Computed values

At the GGA-PBEsol level, La2Co5IrRh4 (C2/m, No. 12) shows an average bond length from Ir to its 8 closest atoms of 2.596 Å and an average bond length from Co to its 8 closest atoms of 2.528 Å.
According to r²SCAN, Y8Co3IrPd2 (Pm, No. 6) has an average bond length from Ir to its 8 closest atoms of 2.943 Å and an average bond length from Co to its 8 closest atoms of 2.918 Å.